Simulation summary

Formula; Symmetry; Case; Method; Average transverse strain [%]
Ga4SeS3; P3m1; -2.4% uniaxial strain along [1-100]; PBE+D3(BJ); 0.552
La2PbSnO6; R-3; +1.2% uniaxial strain along [11-20]; PBE; -0.389
NbWS2Te2; P3m1; -3% uniaxial strain along [11-20]; PBE+D3(BJ); 0.658
layered α-LiAlO2; -; uniaxial strain ∥ [0001]: +0.5%; PBEsol; -0.030